First-principles data

Compound, Symmetry, System, Functional, Energy of formation [eV/atom]
GeMg₂Se₄, Pnma, -, r²SCAN, -1.0
BCa₂Ir₂Si₂, C2/m, -, r²SCAN, -0.9
B₃CHf₃, Cmcm, -, PBEsol, -1.0
LiSb₄Te₇, Cm, no spin, r2SCAN+rVV10, -0.2
BaSe₄Y₂, Pnma, -, r2SCAN+rVV10, -2.3
TbPt2Cu3, P6/mmm, -, r²SCAN, -0.6
AgSbY, F-43m, -, r2SCAN+rVV10, -0.6
AlSbTeZn, Pmm2, -, r2SCAN+rVV10, -0.3
Ag₂AlSc, Fm-3m, -, r²SCAN, -0.3
CrLaSe₃, Pnma, -, r2SCAN+rVV10, -1.6
PuRu₃Ta₂, P4/mmm, -, r²SCAN, -0.4
Hf₂O₅Se₂Tb₂, I4/mmm, -, r²SCAN, -3.3